Computed values

When a (100) slab of KHSe$_3$ in #2 (18.9 Å thick) is calculated with LDA, the ionisation energy is 4.93 eV.

When Cu$_3$S$_2$Cl$_2$ in #199 is calculated with v2-sregTM, the D(E) averaged from about 0.4 eV below to about 0.4 eV above E$_F$ is 0.836 states/eV per atom.